{"compound": "C11H10AuCl4N", "space_group": "P-1", "method": "r2SCAN meta-GGA", "Eg (r2SCAN, no SOC) [eV]": 1.08}
{"compound": "AgZnF3", "space_group": "Cmcm", "method": "r2SCAN meta-GGA", "Eg (r2SCAN, no SOC) [eV]": 2.00}
{"compound": "Ba2TeS", "space_group": "R3m", "method": "r2SCAN meta-GGA", "Eg (r2SCAN, no SOC) [eV]": 2.00}
{"compound": "CsNH2", "space_group": "P1", "method": "r2SCAN meta-GGA", "Eg (r2SCAN, no SOC) [eV]": 2.34}
{"compound": "RbTlSe2", "space_group": "I4/mcm", "method": "r2SCAN meta-GGA", "Eg (r2SCAN, no SOC) [eV]": 1.38}
{"compound": "SrCdAsI", "space_group": "R-3m", "method": "r2SCAN meta-GGA", "Eg (r2SCAN, no SOC) [eV]": 1.09}
{"compound": "Rb2LuCuCl6", "space_group": "Fm-3m", "method": "r2SCAN meta-GGA", "Eg (r2SCAN, no SOC) [eV]": 3.04}
{"compound": "Cu3TaTeS3", "space_group": "R3m", "method": "r2SCAN meta-GGA", "Eg (r2SCAN, no SOC) [eV]": 1.76}
{"compound": "NaSrAs", "space_group": "Pnma", "method": "r2SCAN meta-GGA", "Eg (r2SCAN, no SOC) [eV]": 1.62}
{"compound": "CH6N2OS", "space_group": "P21/c", "method": "r2SCAN meta-GGA", "Eg (r2SCAN, no SOC) [eV]": 4.07}
{"compound": "K2TiGeS5", "space_group": "Cmc21", "method": "r2SCAN meta-GGA", "Eg (r2SCAN, no SOC) [eV]": 1.30}
{"compound": "K3PoF", "space_group": "Pm-3m", "method": "r2SCAN meta-GGA", "Eg (r2SCAN, no SOC) [eV]": 2.55}
{"compound": "Ag3AsS4", "space_group": "I-42m", "method": "r2SCAN meta-GGA", "Eg (r2SCAN, no SOC) [eV]": 0.77}
{"compound": "K3Co2H9", "space_group": "P63/mmc", "method": "r2SCAN meta-GGA", "Eg (r2SCAN, no SOC) [eV]": 1.84}
{"compound": "(C8H14N2)Cl2", "space_group": "P-1", "method": "r2SCAN meta-GGA", "Eg (r2SCAN, no SOC) [eV]": 4.19}
{"compound": "Rb2AuHCl6", "space_group": "I4/mmm", "method": "r2SCAN meta-GGA", "Eg (r2SCAN, no SOC) [eV]": 1.79}